First-principles data

| Crystal | Space group | System | Theory | Remark | Result | expt. |
|---|---|---|---|---|---|---|
| orthorhombic Sr-Zn-Al compound SrZn2Al5 | #71 | - | PBEsol | - | volume 18.9 Å³/atom | - |
| Pt7Ag6 | R-3m | (10-11) surface, 13.5 Å film | EAM (force field) | - | E_surf 1.65 J/m2 | - |
| Pt2B | P63/mmc | - | WC | - | density of states within about 0.4 eV of the Fermi energy 0.506 states/eV per atom | - |
| rhombohedral InGa4PAs4 | #160 | (11-20) facet, 6.0 Å film | r²SCAN+D3(BJ)-ATM | - | calculated direct band gap 0.890 eV | - |
| trigonal Zr-Nb-V compound ZrNb3V8 | #156 | neutral Nb-site vacancy (next to 3 Nb, 12 V and 1 Zr), 36-atom cell | r2SCAN | - | density of states within about 0.4 eV of the Fermi energy 1.203 states/eV per atom | - |
| monoclinic Hf4ZrSe8Te2 | #8 | 2D form, 2 layers | HSE06+D3(BJ) | doubtful: this k-mesh is coarse for a metal | ionisation energy 5.32 eV | - |
| triclinic SbBO3 | #2 | 2D form, 1 layer | rVV10 | - | electron affinity (EA) 2.66 eV | - |
| orthorhombic niobium molybdenum germanide (Nb2MoGe6) | #21 | (001) facet, 6.7 Å film | PBEsol | - | electron work function 4.14 eV | - |
| ScCuSnS3 | Cmc21 | (110) surface, 10.8 Å film | HSE12 | - | ionisation energy 5.79 eV | - |
| orthorhombic potassium silver vanadium sulfide (K2AgVS4) | #70 | (010) facet, 12.8 Å film | r2SCAN | - | electron affinity (EA) 3.92 eV | - |
| Pb2CdS3 | P-3m1 | Se substituting for S (next to 3 Cd and 3 Pb), 1 in 27 | DD-r²SCANH | - | calculated maximum gap around the Fermi energy 1.431 eV; calculated occupied-unoccupied gap 1.431 eV | - |
| tetragonal SnS2 (tin disulfide) | #122 | - | HSE06 | - | calculated band gap 3.14 eV | SnS2 (P-3m1): band gap 2.2 eV (298 K, direct) |
| tetragonal LaYBC2 | #107 | (100) facet, 5.6 Å film | HSE06 | doubtful: the cell's symmetry or starting geometry may have kept it from a lower structure | electron work function 3.81 eV | - |
| Mg3Hf2 | R-3m | - | r²SCAN+SOC | - | density of states within about 0.2 eV of the Fermi energy 0.472 states/eV per atom | - |
| Ta3Rh | Pm-3n | neutral Ta-on-Rh antisite, 32-atom cell | PBEsol | - | density of states within about 0.4 eV of the Fermi energy 0.680 states/eV per atom | - |
| hexagonal LuScO3 (lutetium scandate) | #194 | substitutional La impurity at the Sc site, 1 in 6 | mBJ | - | calculated maximum gap around the Fermi energy 4.294 eV; calculated occupied-unoccupied gap 4.294 eV | - |
| orthorhombic magnesium cadmium sulfide (MgCdS2) | #33 | (010) facet, 4.1 Å film | PET-OMAD-S (machine-learned potential) | - | E_surf 0.43 J/m2 | - |
| trigonal SrSiV2O8 | #147 | - | LDA+U | - | lowest optical phonon frequency at Γ (imaginary shown as negative) 78.42 cm⁻¹ | - |
| delafossite LaCuO2 | #166 | substitutional Eu impurity at the La site, 1 in 8 | PBEsol | - | net spin magnetization integrated over the cell 6 μB; maximum local spin moment 6.178 μB | - |
| AgZnPO4 | I-4 | (100) surface, 10.2 Å film | r2SCAN | - | E_surf 0.64 J/m2 | - |
| rhombohedral sodium cadmium tin chloride (Na2CdSnCl6) | #146 | neutral Cd antisite on the Na site (site 2 of 2), 30-atom cell | MS0 | - | net spin magnetization integrated over the cell 1 μB; maximum local spin moment 0.358 μB | - |
| triclinic K2MoO3S | #2 | substitutional P impurity at the S site, 1 in 4 | HSE06 | - | calculated maximum gap around the Fermi energy 1.595 eV; calculated occupied-unoccupied gap 1.556 eV; net spin magnetization integrated over the cell 1 μB; maximum local spin moment 0.441 μB | - |
| tetragonal Mo-Rh-Al compound MoRh3Al2 | #123 | (110) facet, 4.0 Å film | PBEsol | - | E_surf 2.49 J/m2 | - |
| tetragonal Y-Ti-Co compound YTi2Co3 | #123 | (110) facet, 8.4 Å film | vdW-DF-C09 | doubtful: it includes the strain energy of another functional's geometry | E_surf 2.04 J/m2 | - |